Computed values

[DFT (PBE)] Al4PAs2Sb [P3m1, no. 156]: transverse speed of sound in a polycrystal = 3.228 km/s, elastic Debye temperature = 368.5 K
[DFT (LDA)] Y2ScInN4 [R-3m, no. 166], (11-20) facet, d_slab = 5.0 Å: surface energy = 2.59 J/m²
[PET-MAD-S 1.6 (machine-learned potential)] Hg2SSe [P3m1]: lowest optical phonon at the zone centre (negative if imaginary) = 24.36 cm⁻¹
[DFT (r2SCAN)] Na2HgSI [P4/mmm, no. 123]: shear modulus (Hill average) = 9.43 GPa, Young's modulus (Hill average) = 24.92 GPa